Cr diffusion along the Σ5 (310)[001] symmetric tilt grain boundary in fcc Au by r2SCAN meta-GGA (remark: this method missed its lab check; may depend on the cell's width; metastable, as the host can rebuild around the defect) → solute segregation energy from the preferred site in bulk gold (negative for binding) -0.01 eV